Computed values

Fe (space group Im-3m, no. 229), sheared along [-1-11] on (123), cell otherwise free to relax / DFT-PBEsol / total magnetization per 1-atom cell under 0% shear strain 2.1 μ_B / total magnetization per 1-atom cell under 1.4% shear strain 2.1 μ_B / total magnetization per 1-atom cell under 3.5% shear strain 2.1 μ_B / total magnetization per 1-atom cell under 7% shear strain 2.11 μ_B / total magnetization per 1-atom cell under 10.5% shear strain 2.13 μ_B / total magnetization per 1-atom cell under 14% shear strain 2.16 μ_B
Ni (space group Fm-3m, no. 225), sheared along [-1-12] on (111), cell otherwise free to relax / DFT-PBEsol (remark: past the first instability in PBEsol) / total magnetization per 1-atom cell under 17.5% shear strain 0.61 μ_B / total magnetization per 1-atom cell under 21% shear strain 0.60 μ_B / total magnetization per 1-atom cell under 24.5% shear strain 0.58 μ_B / total magnetization per 1-atom cell under 28% shear strain 0.56 μ_B / total magnetization per 1-atom cell under 31.5% shear strain 0.52 μ_B